DFT results

rev-vdW-DF2//r²SCAN+rVV10 run on clean (0001) facet of Ru, reaction HfCp(NMe2)3 → Hf(C5H5)(NMe2)2* + NMe2* (HfCp(NMe2)3 = (cyclopentadienyl)tris(dimethylamido)hafnium) at a full inhibitor layer of methanesulfonic acid (bound by MeSO3H → CH3SO3* + ½ H2; 5.7 per nm²), less one molecule per cell,, 1.57 nm² cell (remark: not checked against measurements; a structure isn't fully relaxed; from a constrained structure, not a true saddle; the inhibitors move aside, over an unknown barrier) finished: TS energy relative to separated reactants = 3.62 eV, activation barrier from the adsorbed state = 4.19 eV, inhibitor-induced shift in transition-state energy (inhibited minus uninhibited surface, each at its best site) = 5.39 eV